DFT results

We ran HSE06 on N_i point defect near the interface of a-HfO2 on a-InGaZn4O7 (0.6 Å into the amorphous HfO2 from interface 2, bonded to 3 O at charge +5, bonded to 1 Hf + 1 In + 1 O + 1 Zn at charge -1) (remark: one site in one model; shallow levels aren't counted; includes a wider rearrangement of the stack; the defect moves or rebonds away from this site; its depth differs with its charge) and found that its stable charge with the Fermi level at the VBM of amorphous InGaZn4O7 is 5 e and its stable charge with the Fermi level at the CBM of amorphous InGaZn4O7 is -1 e.